| formula | system | theory | remark | result |
|---|---|---|---|---|
| a-InGaO (In:Ga = 1:1) | In atom (bonded to 5 O; 3.69 Å from the defect) at interstitial H (charge -1; as H on metal; nearest metals Ga at 1.8 Å, In at 1.9 Å, In at 3.0 Å, In at 3.6 Å and In at 3.7 Å) | HSE06 on r2SCAN geometries | such values missed their lab check, which had only other elements; a learned potential made the glass; usually not the lowest form at this charge; includes a lasting rearrangement of the glass | nuclear quadrupole interaction constant C_Q(¹¹⁵In) 257 MHz |
| non-crystalline In–Ga–Zn oxide with [In]:[Ga]:[Zn] = 3:1:1 | In atom (bonded to 5 O; to 6 O without the defect; 2.73 Å from the defect) at an O vacancy holding one H (charge +1; as H on metal; the missing O was bonded to 2 In and 2 Zn; nearest metals Zn at 1.7 Å, Zn at 1.8 Å, In at 2.5 Å, In at 2.7 Å and Zn at 3.6 Å) | HSE06 on r2SCAN geometries | such values missed their lab check, which had only other elements; a learned potential made the glass | nuclear quadrupole interaction constant C_Q(¹¹⁵In) 184 MHz |
| amorphous In-Zn oxide (In:Zn = 2:1) | In atom (bonded to 6 O; 3.61 Å from the defect) at an O vacancy holding one H (charge +1; as H on metal; the missing O was bonded to 3 In and 1 Zn; nearest metals In at 2.1 Å, Zn at 2.4 Å, In at 2.6 Å, In at 2.7 Å and In at 3.0 Å) | r2SCAN | such values missed their lab check, which had only other elements; a learned potential made the glass; includes a lasting rearrangement of the glass | nuclear quadrupole interaction constant C_Q(¹¹⁵In) -182 MHz; electric field gradient asymmetry parameter 0.21 |
| a-InGaO (In:Ga = 3:1) | In atom (bonded to 6 O; 3.96 Å from the defect) at an O vacancy holding one H (charge +1; as H on metal; the missing O was bonded to 3 In and 1 Ga; nearest metals In at 2.1 Å, Ga at 2.2 Å, In at 2.2 Å, In at 2.5 Å and In at 3.4 Å) | r2SCAN | such values missed their lab check, which had only other elements; a learned potential made the glass | nuclear quadrupole interaction constant C_Q(¹¹⁵In) -247 MHz; electric field gradient asymmetry parameter 0.16 |
| a-InZnO (In:Zn = 5:1) | In atom (bonded to 4 O; 3.16 Å from the defect) at two interstitial H from a split H2 (charge 0; as one H on metal and a hydroxyl; the metals nearest to either H are In at 1.8 Å, Zn at 2.3 Å, Zn at 2.4 Å, In at 2.8 Å and In at 2.8 Å) | HSE06 on r2SCAN geometries | such values missed their lab check, which had only other elements; a learned potential made the glass | nuclear quadrupole interaction constant C_Q(¹¹⁵In) 315 MHz |
| amorphous In-Ga-Zn oxide (In:Ga:Zn = 5:1:3) | In atom (bonded to 5 O at 2.00 to 2.20 Å), defect-free, quenched sample 6 | HSE06 on r2SCAN geometries | such values missed their lab check, which had only other elements; a learned potential made the glass | nuclear quadrupole interaction constant C_Q(¹¹⁵In) -204 MHz |
| amorphous InGaZnO4 (cooled at 3 K/ps) | In atom (bonded to 4 O and 1 H; to 5 O without the defect; 1.35 Å from the defect) at an O vacancy with one H 2.1 Å away (charge -1; as H on metal; the missing O was bonded to 2 In, 1 Ga and 1 Zn; the metals nearest to the vacant site are In at 1.3 Å, In at 2.1 Å, Ga at 2.3 Å, Zn at 2.7 Å and Ga at 3.4 Å) | HSE06 on r2SCAN geometries | such values missed their lab check, which had only other elements; a learned potential made the glass; metals trap two of the electrons, and in HSE06 such forms are almost never as stable as charge +1 | nuclear quadrupole interaction constant C_Q(¹¹⁵In) 274 MHz |
| a-InZnO (In:Zn = 1:2) | In atom (bonded to 4 O; to 5 O without the defect; 2.13 Å from the defect) at an O vacancy (charge 0; the missing O was bonded to 2 In and 1 Zn; nearest metals In at 1.6 Å, Zn at 1.6 Å, In at 2.1 Å, Zn at 2.9 Å and Zn at 3.2 Å) | LAK on r2SCAN geometries | such values missed their lab check, which had only other elements; a learned potential made the glass | nuclear quadrupole interaction constant C_Q(¹¹⁵In) 238 MHz |